First-principles data

Within r2SCAN + spin-orbit coupling, triclinic Tl2SiSe3 [#2] is found to have a valence-band spin splitting of 0.00 meV, a linear-in-k valence-band spin-splitting parameter of 0.00 eV Å, a magnitude of the conduction-band spin splitting of 0.00 meV and a conduction-band spin-splitting coefficient α of 0.00 eV Å.
Within r2SCAN + spin-orbit coupling, monoclinic Ba2Pb3O8 [#12] is found to have a valence-band spin splitting of 0.00 meV, a linear-in-k valence-band spin-splitting parameter of 0.00 eV Å, a magnitude of the conduction-band spin splitting of 0.00 meV and a conduction-band spin-splitting coefficient α of 0.00 eV Å.
Within r2SCAN + spin-orbit coupling, orthorhombic Rb2CuAuF8 [#71] is found to have a valence-band spin splitting of 0.00 meV, a linear-in-k valence-band spin-splitting parameter of 0.00 eV Å, a magnitude of the conduction-band spin splitting of 0.00 meV and a conduction-band spin-splitting coefficient α of 0.00 eV Å.
Within r2SCAN + spin-orbit coupling, triclinic C4H8N4O2 [#2] is found to have a valence-band spin splitting of 0.00 meV, a linear-in-k valence-band spin-splitting parameter of 0.00 eV Å, a magnitude of the conduction-band spin splitting of 0.00 meV and a conduction-band spin-splitting coefficient α of 0.00 eV Å.
triclinic C10H10N4O8U [#2] was studied in r2SCAN + spin-orbit coupling, where its valence-band spin splitting equals 0.00 meV, its linear-in-k valence-band spin-splitting parameter equals 0.00 eV Å, its magnitude of the conduction-band spin splitting equals 0.00 meV and its conduction-band spin-splitting coefficient α equals 0.00 eV Å.
Within r2SCAN + spin-orbit coupling, orthorhombic CuMg14AlO16 [#47] is found to have a valence-band spin splitting of 0.00 meV, a linear-in-k valence-band spin-splitting parameter of 0.00 eV Å, a magnitude of the conduction-band spin splitting of 0.00 meV and a conduction-band spin-splitting coefficient α of 0.00 eV Å.
Within r2SCAN + spin-orbit coupling, monoclinic Cs2Hg3Cl8 [#12] is found to have a valence-band spin splitting of 0.00 meV, a linear-in-k valence-band spin-splitting parameter of 0.00 eV Å, a magnitude of the conduction-band spin splitting of 0.00 meV and a conduction-band spin-splitting coefficient α of 0.00 eV Å.
Within r2SCAN + spin-orbit coupling, LiAg2NbSe4 [P-42m] is found to have a valence-band spin splitting of 0.00 meV, a magnitude of the conduction-band spin splitting of 0.00 meV and a conduction-band spin-splitting coefficient α of 0.08 eV Å.
triclinic C16H14BrNO2S2 [#2] was studied in r2SCAN + spin-orbit coupling, where its valence-band spin splitting equals 0.00 meV, its linear-in-k valence-band spin-splitting parameter equals 0.00 eV Å, its magnitude of the conduction-band spin splitting equals 0.00 meV and its conduction-band spin-splitting coefficient α equals 0.00 eV Å.
monoclinic Tl2HfI2Cl4 [#12] was studied in r2SCAN + spin-orbit coupling, where its valence-band spin splitting equals 0.00 meV, its linear-in-k valence-band spin-splitting parameter equals 0.00 eV Å, its magnitude of the conduction-band spin splitting equals 0.00 meV and its conduction-band spin-splitting coefficient α equals 0.00 eV Å.
Within r2SCAN + spin-orbit coupling, triclinic SrWN3 [#1] is found to have a valence-band spin splitting of 34 meV and a magnitude of the conduction-band spin splitting of 130 meV.
Sn2GeS4 [P21/m] was studied in r2SCAN + spin-orbit coupling, where its valence-band spin splitting equals 0.00 meV, its linear-in-k valence-band spin-splitting parameter equals 0.00 eV Å, its magnitude of the conduction-band spin splitting equals 0.00 meV and its conduction-band spin-splitting coefficient α equals 0.00 eV Å.